Calculated properties

Q: What does derived from perturbation theory for the dielectric response (r2SCAN) give for monoclinic Cd$_{2}$Cl$_{3}$ (C2/m, monoclinic)?
A: The difference between the in-plane principal refractive indices is 0.078.

Task: estimate the r2SCAN+rVV10 result for orthorhombic TaO$_{2}$I (Cmcm, orthorhombic).
Answer: min. optical phonon freq. 37 1/cm and highest zone-centre vibrational frequency including the LO shift 806 1/cm

Task: estimate the r²SCAN result for monoclinic Li$_{4}$ScTaN$_{4}$ (P2/m, monoclinic).
Answer: E$_{form}$ -1.2 eV atom⁻¹

Task: estimate the r²SCAN result for KZn4P3 (R-3m).
Answer: E$_{form}$ -0.4 eV atom⁻¹

Q: What does BEEF-vdW give for BaSrH3 (Pm-3m)?
A: The ρ$_{calc}$ is 3.56 g/cm^3 and the density of states at the Fermi energy is 0.40 per eV per atom.

Task: estimate the PBEsol result for rhombohedral Li$_{2}$Cd$_{2}$Zn (R-3m, rhombohedral) (wavelength: 250, thickness: 10).
Answer: yellowness (b*) 3, chroma C* 4, solar-weighted absorptance of a planar surface 29 %, visible light transmittance of a film 10 nm thick 30 %, width of the photon-energy interval showing hyperbolic behaviour 0.00 eV and variation of reflectance R with polarisation at 250 nm 3 points

Task: estimate the phonons alone in r2SCAN, at 300 K result for tetragonal ThCu$_{2}$Si$_{2}$ (I4/mmm, tetragonal).
Answer: electron MFP at 300 K from r²SCAN 10.1 nm

Q: What does r²SCAN give for NaHg2 (P6/mmm)?
A: The minimum over directions of the r2SCAN phonon-limited resistivity ρ at 300 K is 19.74 uOhm cm.